Computed values

formula	case	method	remark	slope of the formation energy with tensile biaxial strain in the (001) plane (charge -3, Fermi level at the valence band top) [meV/%]	slope of the formation energy with tensile strain under uniaxial stress along [100] (charge -3, Fermi level at the valence band top) [meV/%]
monoclinic hafnia	calcium–tantalum defect pair (CaHf–TaHf), most favourable atomic arrangement for each defect charge	r2SCAN	the pair may not be bound; the supercell may bias an open shell's anisotropy; not checked against measurements	-234	-187